crystal & symmetry & theory & formation enthalpy [eV per atom] & experiment \\
\hline
Gd8Lu7O24Rh & P-1 & r2SCAN & -3.56 & - \\
claudetite (As2O3) & P21/c & r²SCAN+rVV10 & -1.30 & formation enthalpy -156.2 kcal/mol (claudetite, single crystal, 298 K) \\
AsCuGeHf & P4/nmm & r²SCAN+rVV10 & -0.58 & - \\
β-MgPd3 & - & r2SCAN & -0.46 & - \\
Bi4ZnO9 & P2/c & r2SCAN & -1.11 & - \\
Cd2GeP4Sn & I-4 & r²SCANh & -0.18 & - \\
Sc5Se2 & C2/c & r²SCAN+rVV10 & -0.99 & - \\
Ag3S4Ta & P-43m & r2SCAN & -0.58 & - \\
AlCuS4Zn2 & I-4 & HSE06 & -0.97 & - \\
GaNiRh & P-3m1 & r2SCAN & -0.42 & - \\
As2Co2Pr & I4/mmm & r2SCAN & -0.73 & - \\
CsCu2NbTe4 & Pna21 & r²SCAN+rVV10 & -0.59 & - \\
Ni3Np2Si5 & Ibam & r2SCAN & -0.72 & - \\
tetraphosphorus hexasulfide & P21/m & r²SCAN+rVV10 & -0.20 & P2S3 (phase not stated): formation enthalpy -19.2 kcal/mol, or -0.167 eV/atom (298 K) \\
TaTe4W & Pmn21 & r²SCAN+D4 & -0.27 & - \\
Ba2Pd & Pnma & r2SCAN & -0.37 & - \\
BaBiPd2Sb & P21/m & r²SCAN+rVV10 & -0.81 & - \\
Ba2GdO4 & I4/mmm & r2SCAN & -2.89 & - \\
NO4Pr & Aem2 & r²SCAN+D4 & -1.78 & - \\
Cd7Mg8PbS8Se8 & Cm & HSEsol & -1.08 & - \\
GeTi2 & P-62m & PBEsol & -0.68 & - \\
YScAl & Cmcm & r2SCAN & -0.32 & - \\
Ga5O12Sc3 & Ia-3d & r2SCAN & -2.70 & - \\
GaInMgO4 & Imma & HSE06 & -2.07 & - \\